First-principles data

Calculations on orthorhombic antipolar HfO2 (space group No. 61, Pbca) containing terbium on 12.5% of its cation sites and charge-balancing oxygen vacancies on 3.12% of its O sites (stress-free, one quasi-random Hf28Tb4O62 cell) with HSE06 on r²SCAN+rVV10 geometries (remark: not checked against measurements; 4f levels left out) yield a HOMO offset relative to the polar orthorhombic Pca2_1 phase, with levels aligned at the anions of -0.06 eV and a conduction-band offset relative to the polar Pca21 phase (anion-aligned) of -0.03 eV.
With r²SCAN ΔSCF on r²SCAN+rVV10 geometries, we obtain for a surface Ge atom (bonded to 3 Ge, and to N of the adsorbate; 0.4 Å below the adsorbate-free surface's top heavy atom) beside the adsorbed product of the step Ta(NMe2)5 → Ta(NMe2)4* + NMe2* on bare Ge(100) in the p(2×2) buckled-dimer reconstruction (coverage 0.78 per nm²) (remark: its lab check passed, but had no case like this; a 3p hole stands in for the 3d one; the product may have lower forms) a Ge 3d5/2 binding energy (referenced to the vacuum level of the adsorbate-free surface, calibrated to one measured line) of 34.01 eV, an E_B(Ge 3d5/2) − E_B(substrate Ge 3d5/2) of 0.21 eV, an initial-state part of BE(Ge 3d5/2) − BE(substrate Ge 3d5/2) of 0.04 eV and a final-state term of ΔE_B(Ge 3d5/2) relative to the substrate peak of 0.17 eV.
Calculations on an individual Au adatom at the Os(0001) B-step with triangular microfacets with transition-state theory on RPBE with r²SCAN+rVV10's prefactor (remark: the same calculation in r2SCAN+rVV10 missed its lab check on barriers) yield a hop frequency per pathway along the bottom of the step at 25 °C of 2.2e+06 s⁻¹, a hop frequency per pathway along the bottom of the step at 100 °C of 3.1e+07 s⁻¹, a hop frequency per pathway along the bottom of the step at 250 °C of 6.2e+08 s⁻¹ and a hop frequency per pathway along the bottom of the step at 400 °C of 3.3e+09 s⁻¹.
Calculations on a t-Hf0.5Zr0.5O2 (100) slab in vacuum (P42/nmc, 7 cation layers) (indexed on a 3.6 × 3.6 × 5.2 Å cell, Hf and Zr in alternate planes, bare) with r²SCAN+rVV10 (remark: not checked against measurements; it may have no barrier to the lower form; only metastable) yield a surface stress f_xx (x along the 5.18 Å cell edge, tensile > 0) of 0.22 N/m, a surface stress σ_s perpendicular to the 5.18 Å cell vector (negative if compressive) of 8.67 N/m and a surface shear stress magnitude along the 5.18 Å cell vector of 0.26 N/m.
Calculations on Mn at the coincidence boundary between Rh (111) and Ti (0001) (one solute atom per 1.00 nm², matched at 16:13 surface cells, rotated by 13.9°, Ti strained by 1.6% and 1.6%) with GGA-PBEsol (remark: the same calculation in r2SCAN missed its lab check; an idealized interface, with no sites tried inside the Ti; the conductor would break within itself first) yield a change in ideal work of separation per segregant atom, Rice-Wang thermodynamic model, segregant on the Ti fracture surface (negative if embrittling) of 1.45 eV.
With HSE06 ΔSCF on r²SCAN geometries, we obtain for a Ga atom (with a share of the trapped electrons; neighbours O at 1.95, 1.97 and 1.98 Å; nearest metal Ga at 2.47 Å; 2.58 Å from the defect) at interstitial H (charge -1; as a hydroxyl; nearest metals Ga at 2.4 Å, Ga at 2.4 Å, Ga at 2.6 Å, Ga at 2.6 Å and Ga at 2.6 Å) in non-crystalline Ga2O3 (remark: not checked against measurements; a learned potential made the glass; metals trap two of the electrons; includes a lasting rearrangement of the glass; without the cell's charged background, about 0.2 eV higher per unit of positive charge) a Ga 2p binding energy relative to the average for gallium in the defect-free film of -0.48 eV.
Calculations on a Ga atom (neighbours O at 1.90, 1.95, 1.97, 2.00, 2.14 and 2.22 Å; nearest metal Ga at 2.89 Å; 2.63 Å from the defect) at interstitial H (charge +1; as a hydroxyl; nearest metals In at 2.6 Å, Ga at 2.6 Å, In at 2.7 Å, In at 2.8 Å and In at 3.5 Å) in amorphous oxide of In and Ga in the atomic ratio 2:1 with HSE06 on r²SCAN geometries (remark: such values missed their lab check; a learned potential made the glass) yield a ⁷¹Ga C_Q of 27.8 MHz and a quadrupole asymmetry parameter η of 0.13.
Calculations on a surface O atom (bonded to 2 Al, and to Zr of the adsorbate; 0.1 Å above the adsorbate-free surface's top heavy atom; one of 2 alike) beside the adsorbed product of the step O-H* + O-Zr(C5H5)(NMe2)2* → (O)2Zr(C5H5)(NMe2)* + HNMe2 (earlier: ZrCp(NMe2)3 binds at O-H and loses NMe2 as HNMe2) on hydroxyl-terminated α-Al2O3(0001) at a bridging OH coverage of 15.3 nm⁻² (coverage 0.73 per nm²) with PBEsol ΔSCF on r²SCAN+rVV10 geometries (remark: its lab check passed, but had no case like this; the product may have lower forms) yield an O 1s binding energy (referenced to the vacuum level of the adsorbate-free surface, calibrated to one measured line) of 534.08 eV and an E_B(O 1s) − E_B(substrate O 1s) of -0.26 eV.
With r²SCAN+rVV10, we obtain for the band of the antisymmetric W-O stretch of O bonded to three W (the higher in wavenumber of 2 such; 8 modes per cell) on W(110), with half a layer of O in threefold hollows (2×1) (1.1 nm² cell) (remark: not checked against measurements) an out-of-plane IR intensity per cell of 0.7 km/mol.
Calculations on randomly placed S atoms on Al sites in Al (Fm-3m) (2.9 per 100 lattice sites) with GGA-PBEsol (remark: many defects may have changed form on relaxing) yield a typical S–S NN distance of 4.50 Å, a typical interatomic distance from sulfur to the closest aluminum atom of 2.35 Å and a typical Al–Al NN distance of 2.81 Å.
With DD-r²SCAN, we obtain for Pt replacing Ga in GaP (net spin 2 μB at charge +1 and 3 μB at charge 0) (remark: the spin is unsure; from an extrapolated curve; such barriers missed their lab check, and real ones can be far lower) a classical activation energy for hole capture at charge 0, from the CC diagram of 0.13 eV.
Calculations on an ordered monolayer of the carboxylic acid C7H5F9O2 (R-COOH → RCOO* + ½ H2, R = 1H,1H,2H,2H-perfluorohexyl) on Co(0001) (clean surface) (2.72 molecules per nm², 1 per cell) with BEEF-vdW on rev-vdW-DF2 geometries (remark: not checked against measurements; uncertain by about 0.2 μB) yield a ΔM_spin of the FM slab upon adsorption of 0.0 μB per molecule.
With r²SCAN, we obtain for a Zn atom (neighbours O at 1.94, 1.98, 2.01 and 2.10 Å; nearest metal Ga at 2.90 Å; 2.41 Å from the defect) at interstitial H (charge +1; as a hydroxyl; nearest metals Zn at 2.4 Å, In at 2.7 Å, In at 2.8 Å, Zn at 2.9 Å and Ga at 3.2 Å) in amorphous indium gallium zinc oxide with an atomic ratio of In:Ga:Zn = 1:4:1 (remark: such values missed their lab check; a learned potential made the glass) a ⁶⁷Zn quadrupolar coupling constant C_Q of 33.4 MHz and a quadrupole asymmetry parameter η of 0.13.
Calculations on vacancy-assisted Os migration in RuTi (Pm-3m) (on Ti's site, paired with a vacancy of Ti) with r²SCAN yield a Bader charge of Os in the lowest-energy configuration of -0.53 e, a magnetic moment of the osmium atom in the minimum-energy configuration of 0 Bohr magnetons, a relaxation volume in the lowest-energy state of -7.6 Å3, a closest Os-Ru contact in the lowest-energy structure of 2.63 Å and a closest Os-Ti contact in the lowest-energy structure of 3.00 Å.
With RPBE//rev-vdW-DF2, we obtain for the reaction 1/2 [ScCl3]2(g) + 5/4 Si2H6(g) → ScSi(s) + 3/2 SiCl2(g) + 15/4 H2(g) (remark: this method missed its lab check, putting depositions too far uphill) a reaction energy (electronic) of 3.29 eV, a Gibbs free energy of reaction at 200 °C and 1 bar partial pressure of each gas of 1.20 eV, a Gibbs free energy of reaction at 300 °C and 1 bar partial pressure of each gas of 0.81 eV and a Gibbs free energy of reaction at 400 °C and 1 bar partial pressure of each gas of 0.42 eV.
With r²SCAN-D4//ωB97X-D3(BJ), we obtain for the gas-phase dissociation TaCl4(NiPr2) → TaCl3(NiPr2) + Cl (remark: not checked against measurements) an energy required to break the bond at T = 0 K of 3.77 eV.
With r²SCAN+rVV10, we obtain for the removal of one surface atom as Ru(g) on I-covered Ru(10-10) at a coverage of 2.2 I atoms/nm², starting from the clean surface (0.92 nm² cell) (remark: not checked against measurements; an upper bound; its electronic state is in doubt; r2SCAN+rVV10's magnetism here may be an artefact) a removal energy at the easiest site found, with any ligands taken from the surface of 7.83 eV.
With G0W0@ωB97X-D3(BJ)//ωB97X-D3(BJ), we obtain for gaseous GeClI3 (name: chlorotriiodogermane) an IE of occupied level 1, numbered from the top with degenerate levels merged of 10.0 eV, an IE of occupied level 2, numbered from the top with degenerate levels merged of 10.6 eV, an IE of occupied level 3, numbered from the top with degenerate levels merged of 11.7 eV, an IE of occupied level 4, numbered from the top with degenerate levels merged of 13.1 eV, an IE of occupied level 5, numbered from the top with degenerate levels merged of 13.6 eV and an IE of occupied level 6, numbered from the top with degenerate levels merged of 17.2 eV.
Calculations on an O atom (bonded to 1 In and 3 Zn; 2.54 Å from the defect) at an O vacancy holding one H (charge +1; as H on metal; the missing O was bonded to 2 In and 2 Zn; nearest metals Zn at 1.8 Å, In at 2.0 Å, In at 2.5 Å, Zn at 2.7 Å and In at 3.5 Å) in amorphous In-Ga-Zn oxide (In:Ga:Zn = 2:1:3) with HSE06 on r²SCAN geometries (remark: such values missed their lab check; a learned potential made the glass) yield an oxygen-17 quadrupolar coupling C_Q of -1.32 MHz.
Calculations on the band of the scissor of CH2 bonded to C and Zn (one mode per cell) at the reacting site before the step ZnEt* → Zn* + Et* (earlier: ZnEt2 dissociates at its bond to Et) on bare (111)-oriented Ir (1.0 nm² cell) with r²SCAN+rVV10 (remark: not checked against measurements; noisy force constants) yield an out-of-plane IR intensity per cell of 0.6 km/mol.
With r²SCAN, we obtain for an ordered alloy with Al substituting for 1 of 8 Ga atoms in GaN (P63mc) (wurtzite structure, neutral Ga7AlN8 cell of symmetry P3m1, in tension along [0001], other stresses relaxed) a ΔV/V_0 at 13.4% tensile strain of 10.6 %, a ΔV/V_0 at 15% tensile strain of 12.3 % and a ΔV/V_0 at 17.5% tensile strain of 15.9 %.
With BEEF-vdW on rev-vdW-DF2 geometries, we obtain for an ordered monolayer of the alkene C6H12 (C-H* + R-CH=CH2 → C-CH2CH2R*, R = butyl) on fully H-terminated diamond (111), i.e. one H atop each top-layer C (4.56 molecules per nm², 1 per cell) (remark: this kind of calculation missed its lab check; such changes were mostly too negative) a ΔWF upon coating (vacuum-level offset, band bending not included) of -0.41 eV.
With r²SCAN+rVV10, we obtain for the band of the antisymmetric deformation of CH3 bonded to Si (6 modes per cell) at the reacting site after the step SiMe3(NMe2) → SiMe3* + NMe2* on fully dehydroxylated α-quartz SiO2(0001) (siloxane-terminated) (1.4 nm² cell) (remark: not checked against measurements; the product may have lower forms) an out-of-plane IR intensity per cell of 7.9 km/mol.
With r²SCAN on r²SCAN+rVV10 geometries, we obtain for a Cl atom (in Cl3MoO; bonded to Mo, and to Pt of the surface; one of 2 alike) of the adsorbed product of the step MoOCl4 → MoOCl3* + Cl* on adsorbate-free Pt (111) facet (coverage 0.94 per nm²) (remark: the program warned about the relaxation's electronic state; the product may have lower forms) a net Bader charge of the chlorine atom in the ground state of -0.42 e, a QTAIM charge of Cl in the presence of the core hole, including the hole's charge of 0.03 e and a ΔN_Bader of the adsorbate (core-hole state minus ground state, overestimates charge transfer) of 0.66.
Calculations on the ligand transfer F* + AlCl(CH3)2 → Cl* + AlF(CH3)2, which hands Cl to a top Ga atom (originally bonded to 5 F; already with 2 Cl in place of as many F) on fivefold site on the (01-12) surface of GaF3 (2.01 nm² cell) with HSE06-D3(BJ)//r²SCAN+rVV10 (remark: not checked against measurements) yield an adsorption energy of the unreacted molecule (negative = exothermic) of -2.23 eV.
With harmonic transition-state theory on optB88-vdW//rev-vdW-DF2, we obtain for N2H4(ads) → NH2NH(ads) + H(ads) on MeCp-covered Rh(111) (1.9 MeCp/nm²) (1.57 nm² cell) (remark: the same calculation in rev-vdW-DF2 missed its lab check on clean surfaces' barriers; any barrier to entering the layer is left out) a log₁₀ of the reaction probability per gas-surface collision at 300 °C, without blocking by the layer of -0.2.
Calculations on the Al(001)/P4mm-BaTiO3(001)/Al(001) junction in short circuit (16 cation planes thick, ending in TiO2 below and BaO above, fcc Al strained to fit the film, started as one domain, polarized toward the top interface, polarity named as it started, planes counted from the interface that the polarization points away from) with r²SCAN+rVV10 (remark: not checked against measurements; the film split into two opposed domains, so its polarization and field are only means; an electrode reconstructed) yield an average atoms-in-molecules (AIM) charge per cation in cation layer 13 of 2.25 e, an average atoms-in-molecules (AIM) charge per cation in cation layer 14 of 1.56 e, an average atoms-in-molecules (AIM) charge per cation in cation layer 15 of 2.22 e and an average atoms-in-molecules (AIM) charge per cation in cation layer 16 of 1.48 e.
With r²SCAN on HSE06 geometries, we obtain for the Mg vacancy adjacent to B replacing Mg in MgO (charge 0, spin 1/2, about Cs symmetry, nucleus: O with 6 Mg at 2.08 to 2.14 Å, 2.95 Å from the atom with the most spin, mean of 2 alike) (remark: HSE06, which gave the structure, may spread the hole too far; in a test radical the isotropic part was over 25% off the all-electron value) a ¹⁷O A_iso of -4.98 MHz and an electron–nuclear dipolar coupling constant T for ¹⁷O (A∥ = A_iso + 2T) of -6.90 MHz.
With r²SCAN, we obtain for substitutional titanium on an ruthenium site in a-Ru72B28 (mean over sites) (remark: not checked against measurements; a learned potential made the glass; only 1 site gave a value; sites were chosen for an easy hop of the host's atom) a hopping barrier to a neighbouring vacant Ru site of 1.16 eV.
Calculations on a Zn atom (bonded to 5 O; to 4 O without the defect; 2.51 Å from the defect) at interstitial H (charge -1; as a hydroxyl; nearest metals Ga at 2.4 Å, Zn at 2.5 Å, Zn at 2.5 Å, Ga at 2.6 Å and Ga at 2.7 Å) in amorphous oxide of Ga and Zn in the atomic ratio 5:1 with r²SCAN (remark: such values missed their lab check; a learned potential made the glass; metals trap two of the electrons; includes a lasting rearrangement of the glass) yield a ⁶⁷Zn quadrupolar coupling constant C_Q of -26.6 MHz and a quadrupole asymmetry parameter η of 0.08.
Calculations on In replacing Si in MoSi2 (I4/mmm) with PBEsol on r²SCAN geometries (remark: not checked against measurements; may not be converged with the cell's size) yield a solution energy of In relative to bulk In and bulk Si of 2.36 eV.
With GGA-PBEsol, we obtain for a single P adatom on Ti(0001) (remark: the same calculation in r2SCAN+rVV10 missed its lab check on barriers; the program warned about an electronic state) a ΔE_hop, easy direction of 0.273 eV.